## gas-phase dissociative ionization e⁻ + Htriaz → (CH3)2CHNHNNC(CH3)2 + H⁺ + 2 e⁻, parent molecule: 1,3-diisopropyltriazene
r²SCAN-D4//ωB97X-D3(BJ) results
reaction threshold energy from thermochemistry at 0 K: 16.63 eV

## a regular Si-Si bond with added F near the interface of nitrided SiO2 on Si(001), 1.2 Å into the Si from interface 1
HSE06 results
remark: one site in one model; not checked against measurements
passivation reaction energy referenced to molecular F₂ (EF at Si mid-gap, negative = exothermic): -3.33 eV
ΔE_rxn for passivation (HF in, 1/2 H₂ out, EF at Si midgap, neg. = exothermic): -0.42 eV

## wurtzite GaN, Be_Ga, net spin 1 μB at charge 0 and 0 μB at charge -1
HISS results
remark: this level is far from its measurements; such barriers missed their lab check, and real ones can be far lower
classical barrier for electron capture at charge state 0 (configuration-coordinate diagram): 1.86 eV

## elementary step CH₂NH* → CH₂* + NH* on Al₃Sc(111) with mixed Al/Sc termination
rev-vdW-DF2 results
length of the breaking C-N bond in the transition state: 2.05 Å
ν‡ (magnitude of the imaginary frequency, fixed slab): 533 cm-1
total net Bader charge of the adsorbed species in the TS geometry: -1.96 e
ZPE correction to Ea,fwd: -0.11 eV

## Langmuir–Hinshelwood step TiF₂* + H* → TiF* + HF* on the Al-terminated (110) face of γ-TiAl
r²SCAN+rVV10//rev-vdW-DF2 results
remark: the same calculation in rev-vdW-DF2 missed its lab check; the energy of spin polarization is rev-vdW-DF2's; the saddle is only one stage's, and another may be higher; DFT didn't follow the whole path; the slab's lower magnetic state isn't used
activation energy relative to the separately adsorbed reactants: 2.96 eV

## Si adatom on CrB-structured LuSi(010) with Lu termination, ideal cut, lowest-energy termination
r²SCAN + transition-state theory with r²SCAN vibrations results
remark: this method missed its lab check on pure metals' adatoms; this ideal face wouldn't be stable in equilibrium
log10 of the single-defect diffusivity in the [001] direction in cm² s⁻¹ at 300 °C: -13.4

## gaseous Ru(allyl)2(CO)2, name: bis(allyl)dicarbonylruthenium
r²SCAN-D4//ωB97X-D3(BJ) results
remark: not checked against measurements
vertical IE: 8.28 eV
adiabatic ionization potential: 7.57 eV
adiabatic EA with rearrangement of the anion: 0.56 eV
vertical detachment energy of the rearranged negative ion: 1.73 eV

## the reaction Zr(N(CH3)2)(Cp)* → Zr(N(CH3)2)* + (Cp)* on Si-terminated ZrSi2(021) (axes c < a < b)
RPBE//rev-vdW-DF2 results
remark: the barrier may be too low, as DFT didn't follow the whole path; a much lower path may exist
activation barrier relative to the adsorbed reactant: 1.35 eV

## reaction CH3CH2CH2C* → CH3CH2CHC* + H* on θ-CuAl2(001)
non-spin-polarized r²SCAN+rVV10//rev-vdW-DF2 results
remark: the same calculation in rev-vdW-DF2 missed its lab check; these minima needn't be the lowest
forward reaction barrier relative to the local minimum directly before the TS: 1.245 eV
reverse reaction barrier, Eb,rev, from the minimum reached by downhill relaxation from the TS to the product side: 0.574 eV

## Si on C's site near the interface of SiO2 on 4H-SiC(1-100), 0.2 Å into the amorphous SiO2 from interface 1, at a site bonded to 1 O + 3 Si
TASK results
remark: one site in one model; includes a wider rearrangement of the stack; the same calculation in HSE06 missed its lab check
spacing of the (q/q−1) and (q+1/q) charge transition levels, U_eff = ε(q/q−1) − ε(q+1/q), at q = +1: 1.19 eV

## wurtzite AlN (P63mc), Sc on Al's site next to interstitial H, charge +1, Cs symmetry, local vibrational mode: the highest of 3, mainly a stretch of N-H
r2SCAN results
1D anharmonic fundamental frequency along this mode: 3095 cm-1
anharmonic first-overtone frequency: 6011 cm-1
anharmonic fundamental ν01 after H → D isotopic substitution: 2295 cm-1
ν(H)/ν(D) (anharmonic): 1.349
(ν_anh − ν_harm)/ν_harm: -5.3 %

## Ru (P63/mmc), randomly placed interstitial B atoms, 6.2 per 100 lattice sites
PBEsol results
typical B–B nearest-neighbor distance: 3.29 Å
typical distance d(B–Ru) to the closest Ru atom: 2.01 Å
typical Ru–Ru nearest-neighbor distance: 2.59 Å

## IrF₆ adsorbate on the Al/Ir-terminated IrAl(110) facet
detailed balance with unit sticking on rev-vdW-DF2 results
remark: this method missed its lab check on binding energies; the surface itself rearranges; some starts fell apart, so it may be short-lived
lg(k_des/s⁻¹) at T = 200 °C: -27.2
lg(k_des/s⁻¹) at T = 300 °C: -19.6
lg(k_des/s⁻¹) at T = 400 °C: -14.2

## Si(100)-(2×1), with one H on each dimer atom, etch step (*Si)2(*SiH)SiF + HF(g) + H2O(g) → (*Si)2SiF2 + *SiH2 + H2O(g) (HF breaking the Si-Si dimer bond, with H2O as the proton's relay; doped with As; As in place of a subsurface Si, two bonds from the site), 1.18 nm² cell
rev-vdW-DF2//r²SCAN+rVV10 results
remark: not checked against measurements; a state is metallic, and so sensitive to the k-mesh; for very heavy doping, and the dopant's effect is uncertain by about 0.1 eV
ΔE (separated reactants → separated products): -1.29 eV
relative energy of the adsorbed product state (separated reactants = 0): -1.49 eV
desorption energy of the gas-phase product: 0.20 eV

## free-standing (100) slab of tetragonal (P42/nmc) ZrO₂ with 8 cation layers, indexed on a 3.6 × 3.6 × 5.2 Å cell, at +3% biaxial strain, bare
r²SCAN+rVV10 results
remark: this method missed its lab check; the film left that phase as it relaxed, and what it became depends on the search
relative change in interlayer spacing from the bulk value for cation layers 1 and 2 (layer 1 at the surface, mean of the two faces): -39.5 %
relative change in interlayer spacing from the bulk value for cation layers 2 and 3 (layer 1 at the surface, mean of the two faces): 43.0 %
relative change in interlayer spacing from the bulk value for cation layers 3 and 4 (layer 1 at the surface, mean of the two faces): -31.1 %
relative change in interlayer spacing from the bulk value for cation layers 4 and 5 (layer 1 at the surface, mean of the two faces): 37.4 %

## AuBe5-type Cu₅Zr, r2SCAN structure
PBEsol results
specific Sharvin conductance, (001) plane: 0.655 ×10¹⁵ S/m²
specific Sharvin conductance, (110) plane: 0.682 ×10¹⁵ S/m²
specific Sharvin conductance, (111) plane: 0.664 ×10¹⁵ S/m²